Simulation summary

According to HSE06, La$_{2}$Br$_{4}$ICl (Amm2, #38) (pressurized to 2 GPa) has a calculated smallest direct gap of 3.305 eV.
According to LDA, Mg$_{4}$N$_{2}$Se (Cmcm, #63) has a calculated smallest direct gap of 1.083 eV.
At the HSE06+D3(BJ) level, LaSc$_{2}$F$_{3}$At$_{6}$ (Cm, #8) shows a calculated smallest direct gap of 2.157 eV, a hole effective mass (harmonic mean over directions) of 0.408 mₑ, a Hill-averaged shear modulus G$_{H}$ of 13.68 GPa, an E$_{Hill}$ of 36.29 GPa and a ν$_{VRH}$ of 0.326.
At the HSE06 level, YScAlN$_{3}$ (P3m1, #156) (under uniaxial strain of -1% in the [0001] direction) shows a calculated smallest direct gap of 2.539 eV.
According to HSE06, GaAlB$_{2}$Sb$_{4}$ (Amm2, #38) has a calculated smallest direct gap of 0.478 eV.
According to DD-RSH-CAM, ZnTe (F-43m) (-1.2% uniaxial strain along [001]) has a calculated smallest direct gap of 2.389 eV. Experimentally, unstrained ZnTe (F-43m) has a band gap of 2.3 eV (bulk).
At the AM05 level, LaInCu$_{2}$O$_{4}$ (P-3m1, #164) (using the LaYCu$_{2}$O$_{4}$ cell parameters) (remark: doubtful: the gap is so narrow that the bands may be crossed or inverted) shows a calculated smallest direct gap of 0.282 eV.
At the LAK level, Sn$_{5}$SSe$_{3}$Te (R3m, #160) (uniaxially strained by +1.5% along [0001], zero transverse strain) (remark: doubtful: a control may not isolate what it is meant to, or may not be quite as described) shows a calculated smallest direct gap of 0.383 eV.